r²SCAN+rVV10 predicts that W adatom on free-standing O-doped 1H-MoS2 monolayer (one upper-face S replaced by O) (transition-state structure for through-plane migration across the sheet) has an out-of-plane position relative to the sheet center plane of -0.66 Å, a net Bader charge of W of 1.46 e, a μ_W (Hirshfeld) of 0.06 μ_B, a total spin moment M_tot of 0 μ_B, a distance of closest approach between W and O atoms of 1.98 Å and a distance of closest approach between W and S atoms of 2.28 Å.
r²SCAN+rVV10 gives single Mo atom on freestanding monolayer h-BN with one N vacancy (adatom site after deposition from below) (remark: this method missed its lab check) an out-of-plane position relative to the sheet center plane of -1.75 Å.
r²SCAN+rVV10 predicts that lone tin adatom on suspended monolayer 1H-WS2 with one W and three of its coordinating S atoms missing, cut from the upper surface (transition-state structure for through-plane migration across the sheet) has an out-of-plane position relative to the sheet center plane of -1.34 Å, a net Bader charge of Sn of 0.80 e, a μ_Sn (Hirshfeld) of 0.00 μ_B, a total spin moment M_tot of 0 μ_B, a distance of closest approach between Sn and S atoms of 2.42 Å and a distance of closest approach between Sn and W atoms of 2.65 Å.
r²SCAN+rVV10 gives single Hf atom on freestanding 1H-MoSe2 monolayer with one Se vacancy in the top Se layer (transition-state structure for through-plane migration across the sheet) (remark: the highest hop lies on one face, not in the crossing) an out-of-plane position relative to the sheet center plane of -2.71 Å, a net Bader charge of Hf of 1.42 e, a μ_Hf (Hirshfeld) of 0.62 μ_B, a total spin moment M_tot of 2 μ_B, a distance of closest approach between Hf and Se atoms of 2.38 Å and a distance of closest approach between Hf and Mo atoms of 3.18 Å.
r²SCAN+rVV10 predicts that one Ir atom on free-standing monolayer 1H-WS2 with one S vacancy in the upper face (at the transition state for passing through) has an out-of-plane position relative to the sheet center plane of 0.10 Å, a net Bader charge of Ir of -0.56 e, a μ_Ir (Hirshfeld) of 0.34 μ_B, a total spin moment M_tot of 1 μ_B, a distance of closest approach between Ir and S atoms of 2.25 Å and a distance of closest approach between Ir and W atoms of 2.29 Å.
r²SCAN+rVV10 gives single Cu atom on freestanding 1H-WSe2 monolayer with one Se vacancy in the top Se layer (adatom site after deposition from below) (remark: this method missed its lab check) an out-of-plane position relative to the sheet center plane of -2.79 Å.
r²SCAN+rVV10 gives lone potassium adatom on suspended monolayer 1H-MoS2 with one Mo and three of its coordinating S atoms missing, cut from the upper surface (adatom site after deposition from below) (remark: this method missed its lab check) an out-of-plane position relative to the sheet center plane of -3.27 Å.
r²SCAN+rVV10 predicts that lone nickel adatom on suspended monolayer 1H-WS2 with one W and three of its coordinating S atoms missing, cut from the upper surface (as adsorbed, incident from above) (remark: this method missed its lab check) has an out-of-plane position relative to the sheet center plane of -0.03 Å.
r²SCAN+rVV10 predicts that single Sc atom on freestanding 1H-WS2 monolayer with one S vacancy in the top S layer (adatom site after deposition from below) (remark: this method missed its lab check) has an out-of-plane position relative to the sheet center plane of -3.14 Å.
r²SCAN+rVV10 predicts that Pt adatom on a free-standing 1H-MoS2 monolayer with a nearest-neighbour S divacancy in the top layer (as adsorbed, incident from above) (remark: this method missed its lab check) has an out-of-plane position relative to the sheet center plane of 1.81 Å.
r²SCAN+rVV10 predicts that single Cr atom on a suspended 1T-PtSe2 monolayer containing a single Pt vacancy (as adsorbed, incident from above) (remark: this method missed its lab check; the atom pulls one of the sheet's from its place) has an out-of-plane position relative to the sheet center plane of 0.13 Å.
r²SCAN+rVV10 gives Pt single atom + V_S(top) in free-standing 1T-HfS2 monolayer (as adsorbed, incident from above) (remark: this method missed its lab check) an out-of-plane position relative to the sheet center plane of 1.55 Å.
r²SCAN+rVV10 predicts that single Cr atom on suspended single-layer GaS with one V_S in the top face (transition-state structure for through-plane migration across the sheet) has an out-of-plane position relative to the sheet center plane of -2.57 Å, a net Bader charge of Cr of 0.92 e, a μ_Cr (Hirshfeld) of 3.57 μ_B, a total spin moment M_tot of 4 μ_B, a distance of closest approach between Cr and S atoms of 2.23 Å and a distance of closest approach between Cr and Ga atoms of 2.54 Å.
rev-vdW-DF2 gives single Pd atom on freestanding 1H-TaS2 monolayer with one S vacancy in the top S layer (transition-state structure for through-plane migration across the sheet) an out-of-plane position relative to the sheet center plane of 0.16 Å, a net Bader charge of Pd of -0.15 e, a μ_Pd (Hirshfeld) of 0.00 μ_B, a total spin moment M_tot of 0 μ_B, a distance of closest approach between Pd and S atoms of 2.30 Å and a distance of closest approach between Pd and Ta atoms of 2.68 Å.
r²SCAN+rVV10 predicts that one Pt atom on free-standing monolayer 1H-WSe2 with O in place of one Se of the upper face (where it lands from below) (remark: this method missed its lab check) has an out-of-plane position relative to the sheet center plane of -2.80 Å.
r²SCAN+rVV10 gives one Al atom on free-standing monolayer 1H-MoTe2 with O in place of one Te of the upper face (at the transition state for passing through) an out-of-plane position relative to the sheet center plane of -2.52 Å, a net Bader charge of Al of 1.63 e, a μ_Al (Hirshfeld) of 0.12 μ_B, a total spin moment M_tot of 1 μ_B, a distance of closest approach between Al and Te atoms of 2.51 Å and a distance of closest approach between Al and Mo atoms of 2.74 Å.
r²SCAN+rVV10 predicts that Ru adatom on a free-standing 1H-MoS2 monolayer with a nearest-neighbour S divacancy in the top layer (as adsorbed, incident from above) (remark: this method missed its lab check) has an out-of-plane position relative to the sheet center plane of 1.91 Å.
r²SCAN+rVV10 gives one Ni atom on free-standing monolayer 1T-ZrS2 with one S vacancy in the upper face (where it lands from above) (remark: this method missed its lab check) an out-of-plane position relative to the sheet center plane of 1.61 Å.
r²SCAN+rVV10 gives Li adatom on a free-standing 1H-WS2 monolayer with a nearest-neighbour S divacancy in the top layer (as adsorbed, incident from above) (remark: this method missed its lab check) an out-of-plane position relative to the sheet center plane of 2.43 Å.
r²SCAN+rVV10 gives single Ir atom on suspended single-layer InSe with one V_Se in the top face (transition-state structure for through-plane migration across the sheet) an out-of-plane position relative to the sheet center plane of -1.66 Å, a net Bader charge of Ir of -0.38 e, a μ_Ir (Hirshfeld) of 0.48 μ_B, a total spin moment M_tot of 1 μ_B, a distance of closest approach between Ir and Se atoms of 2.48 Å and a distance of closest approach between Ir and In atoms of 2.52 Å.
r²SCAN+rVV10 predicts that Ga single atom + V_S(top) in free-standing 1T-ZrS2 monolayer (adatom site after deposition from below) (remark: this method missed its lab check) has an out-of-plane position relative to the sheet center plane of -3.12 Å.
r²SCAN+rVV10 gives Ir adatom on a free-standing 1H-MoS2 monolayer with a nearest-neighbour S divacancy in the top layer (adatom site after deposition from below) (remark: this method missed its lab check) an out-of-plane position relative to the sheet center plane of -2.65 Å.
r²SCAN+rVV10 predicts that single Zn atom on freestanding 1H-WSe2 monolayer with one Se vacancy in the top Se layer (at the site of strongest binding) has an out-of-plane position relative to the sheet center plane of 1.70 Å, a net Bader charge of Zn of 0.23 e, a μ_Zn (Hirshfeld) of 0.23 μ_B, a total spin moment M_tot of 2 μ_B and a distance of closest approach between Zn and W atoms of 2.60 Å.
r²SCAN+rVV10 predicts that single Sn atom on a suspended 1T-PtSe2 monolayer containing a single Pt vacancy (adatom site after deposition from below) (remark: this method missed its lab check; the atom pulls one of the sheet's from its place) has an out-of-plane position relative to the sheet center plane of -1.78 Å.